Computed values

gas-phase reaction [GaMe2(vinyl)]2 → 2 GaMe2(vinyl)
functional: a collision-limit estimate on ωB97M-V//PBE0-D3(BJ)
remark: not checked against measurements; at the collision or kT/h limit
log10 of an upper bound on the high-pressure rate constant in s⁻¹ (200 °C): 13.0

one Ta atom on a substrate-free 1T-PtSe₂ single layer with an isolated Se vacancy in the upper atomic plane of Se
functional: rev-vdW-DF2 on r2SCAN+rVV10 geometries
remark: the same calculation in r2SCAN+rVV10 missed its lab check; may not be converged
energy relative to the free atom (at the transition state for passing through): -4.19 eV

cubic SiC [F-43m], (111) CTB, rotational twin, ε_xx = ε_yy = +2% (x, y in the twin plane)
functional: r2SCAN
expansion normal to the fault: 0.008 Å
step in an electron's potential energy across the fault (going towards the cation face): 0.146 eV

P4mm PbTiO₃(001) ferroelectric capacitor with SrO-terminated SrRuO₃(001) top and bottom electrodes in short circuit, 17 cation planes thick, ending in TiO2, cubic perovskite SrRuO3 strained to fit the film, abrupt single-domain model, with Al in place of all the outermost cations at its top interface, polarized toward the top interface, reached by spontaneous reversal from the opposite polarity
functional: RPBE on r2SCAN+rVV10 geometries
remark: not checked against measurements; sensitive to spin; carriers spilled into the film in r2SCAN+rVV10, so barriers and fields reflect a pinned band edge, not the interface
out-of-plane electric field in the film (negative if it opposes the polarization): -2.8 MV/cm

lone Ir adatom at a step of Cu(100) whose edge runs along a close-packed row
functional: r2SCAN+rVV10
remark: the adatom is metastable, as it's lower once it enters or rearranges the surface
energy at the step's foot relative to the terrace: -0.680 eV

Ru(PF₃)₄* dissociation into Ru(PF₃)₃* and PF₃* on Ru(0001)
functional: RPBE//rev-vdW-DF2
remark: the saddle has no imaginary mode on a rigid slab
activation barrier from the adsorbed reactant: 0.07 eV

wurtzite AlN co-doped with Mg (8.33% of cation sites) and Si (8.33% of cation sites), (0001) film, +2% epitaxial strain, one Al₄₀Mg₄Si₄N₄₈ SQS supercell
functional: r2SCAN
remark: the same calculation in r2SCAN+rVV10 missed its lab check
electromechanical coupling kt²: 11.4 %

otherwise clean (10-10)-oriented GaN surface, reaction OH* → O* + H* (decomposition of an adsorbed fragment; the group's H moves to a surface N atom that is three or more bonds from its site, and its O atom bonds to a surface Ga atom that is two bonds from its site) at two bonded surface atoms (Ga-OH and N-H), cell cross-section 1.32 nm² parallel to the surface
functional: transition-state theory on r2SCAN+rVV10
remark: this method missed its lab check on barriers
log10 of the rate constant of crossing the barrier in s⁻¹ (700 °C): 4.7
log10 of the rate constant of crossing the barrier in s⁻¹ (900 °C): 6.0
log10 of the rate constant of crossing the barrier in s⁻¹ (1100 °C): 6.9